DFT results

Task: estimate the DFT (r2SCAN) result for half-Heusler ZrIrAs (331) (remark: may be polar).
Answer: surface energy 1.9 J/m2

Q: What does DFT (r2SCAN) give for LiIrIn₂ (111) in Fm3̄m, #225?
A: The surface energy is 0.9 J/m2.

Task: estimate the r2SCAN+rVV10 result for UReB₄ (010) in Pbam, #55.
Answer: surface energy 3.2 J/m2

Q: What does DFT (r2SCAN) give for Nb₅InC₂ (010) in Immm, #71?
A: The surface energy is 2.1 J/m2.